We ran r2SCAN+rVV10 on AsTe2 (C2/m) and found that its density is 5.83 g/cm³, its energy above competing phases is 32 meV/atom, its cohesive energy is 2.65 eV/atom and its states at Fermi level is 0.14 per eV per atom. When cubic NbZrC2 (Fd-3m) is calculated with r2SCAN meta-GGA, the net magnetic moment is 0.00 μB/atom. When rhombohedral CmSi62P (R3m) is calculated with r2SCAN meta-GGA (remark: the magnetic order is undecided), the largest atomic moment is 6.67 μB, the magnetisation is 0.06 T and the lead of parallel spins over the best other order is -1 meV per magnetic atom. We ran r2SCAN meta-GGA on CdBeSe2 (I-42d) and found that its electronic permittivity by r2SCAN is 6.14. We ran the study of adsorption in HSE06+D4 (starting from r2SCAN+rVV10's structures) on the (110) facet of orthorhombic SnIn2CaN4 (Pmn21) and found that its adsorption energy of O by HSE06+D4 is 1.76 eV, its adsorption energy of S by HSE06+D4 is -0.79 eV and its adsorption energy of O less that of S by HSE06+D4 is 2.55 eV. When Ni5SiTe2 (I4/mmm) is calculated with r2SCAN meta-GGA, the density is 7.41 g/cm³, the energy above competing phases is -26 meV/atom, the cohesive energy is 4.40 eV/atom and the states at Fermi level is 0.55 per eV per atom. When the (001) facet of monoclinic SnNa2Cs2Si11As8P4 (Pm) is calculated with r2SCAN meta-GGA, the surface energy is 0.26 J/m2. We ran HSE06 hybrid DFT on rhombohedral V8Al6BiLiO32 (R3) and found that its computed band gap with spin-orbit coupling is 3.01 eV. When orthorhombic Zn14AgTlS16 (Imm2) is calculated with r2SCANh, the volume is 20.3 Å³/atom. We ran HSE06 hybrid DFT on orthorhombic GaONH2 (Pmm2) and found that its computed least direct gap is 4.28 eV. When monoclinic Ga8SbBr8Cl7 (P2) is calculated with rev-vdW-DF2, the volume is 30.1 Å³/atom. When InHf29N40 (C2/m) is calculated with r2SCAN meta-GGA, the bulk modulus is 203 GPa. We ran r2SCAN meta-GGA on orthorhombic Y2OS2 (Pnma) and found that its bulk modulus is 84 GPa. When CaPbO3 (Pnma) is calculated with HSE06 hybrid DFT, the formation energy is -1.73 eV/atom. We ran r2SCAN meta-GGA on the (11-20) facet of hexagonal K3Cs (P63/mmc) and found that its work function is 2.10 eV. We ran GGA-PBEsol on the (10-10) facet of breithauptite (nickel antimonide) (nonmagnetic calculation) and found that its work function is 4.60 eV. When monoclinic AlBeSiAs3 (C2) is calculated with r2SCAN meta-GGA, the density is 3.94 g/cm³, the energy above competing phases is 32 meV/atom and the cohesive energy is 3.82 eV/atom. When orthorhombic Ti4Cu3LaO12 (Immm) is calculated with HSE06 hybrid DFT, the formation energy is -2.53 eV/atom. When the (01-12) facet of 3R-silver ferrite (slab: large) is calculated with the study of adsorption in HSE06 (starting from r2SCAN's structures), the adsorption energy of CO by HSE06 is -0.01 eV. We ran r2SCAN meta-GGA on Na4Mg4CoBi3 (C2/m) and found that its largest atomic moment is 1.94 μB, its magnetisation is 0.00 T, its size of the spin polarisation at Fermi level is 0.00 % and its lead of parallel spins over the best other order is -14 meV per magnetic atom. We ran r2SCAN meta-GGA on monoclinic Sc6C3N10 (C2/m) and found that its density is 3.07 g/cm³, its energy above competing phases is 59 meV/atom and its cohesive energy is 6.35 eV/atom. When CsLa3SnTe3 (P21/m) is calculated with r2SCAN meta-GGA, the formation energy is -1.59 eV/atom. When Cu3Au-type Pt3Mg is calculated with r2SCAN+rVV10, the density is 16.89 g/cm³, the energy above competing phases is -45 meV/atom, the cohesive energy is 5.65 eV/atom and the states at Fermi level is 0.91 per eV per atom. When the (0001) facet of trigonal Pb2Ti2N (P-3m1) is calculated with r2SCAN meta-GGA, the work function is 4.54 eV.